Crystal, Symmetry, System, experiment, Method, Remark, Result
CTa2Ti, No. 65, -, -, hybrid DFT (HSE06), -, density of states within about 0.2 eV of the Fermi level 0.406 states/eV per atom; mean Fermi velocity 4.771 10⁵ m/s
ScKSnS4, Imma, -, -, hybrid DFT (HSE06), -, energy of formation -1.16 eV per atom
Fe3CoPtNi7, Pmmm, -0.5% biaxial strain in the (001) plane, -, DFT (r2SCAN), -, net moment 1.35 μB per atom
CaBrCl, Cmmm, -, -, DFT (LDA), -, hole mass (harmonic mean over directions) 1.784 m_e
CCdCr2, No. 160, cell parameters taken from Cr2AlC, -, DFT (r2SCAN), -, mean distance to the nearest neighbour 2.111 Å; mean distance from the Cd site to its 12 nearest neighbours 2.767 Å
CH7N7O4, No. 7, "+3.6% (001) biaxial strain, out-of-plane dimension fixed", -, rVV10, -, computed band gap 2.37 eV
HfS6Se2Sn3, No. 5, -, -, SevenNet-l3i5 (machine-learned potential), -, lowest optical phonon at the zone centre (negative if imaginary) 46.17 cm⁻¹
AlCl6Sb, No. 12, "biaxial ε∥ = -1%, (010) plane", -, rev-vdW-DF2, -, computed band gap 3.11 eV
PdRu6Sn4, No. 156, -, -, PET-OMat-S (machine-learned potential), without LO-TO splitting, top optical phonon 237 cm⁻¹
C6F6, No. 14, -, "C6F6 (fluorographene): optical gap 3.1 eV (fluorinated graphene paper, approximate, optical transmission)", r²SCAN+D3(BJ), -, computed band gap 3.66 eV
A15 PdV3, -, -, -, mBEEF, -, density of states within about 0.2 eV of the Fermi level 1.492 states/eV per atom
Cu4O6PbSr, No. 12, "ε_[100] = -1.5%, uniaxial", -, hybrid DFT (HSE06), -, computed band gap 0.00 eV
VSi4C5, R3m, -, -, MACE-MPA-0 (machine-learned potential), -, lowest optical phonon at the zone centre (negative if imaginary) 109.4 cm⁻¹
potassium hexafluoroiridate(V) (KIrF6), No. 166, -, -, DFT (r2SCAN), -, net moment 0.25 μB per atom
Mg4Nb2S9, No. 176, -, -, TM, doubtful, mean electron mass 0.97 electron masses
HfMo2Si3C6, P3m1, -, -, DFT (r2SCAN), -, density 6.074 g/cm³; mean distance to the nearest neighbour 1.945 Å; lattice constant a 3.188 Å; lattice constant c 16.36 Å; mean distance from the Hf site to its 4 nearest neighbours 2.112 Å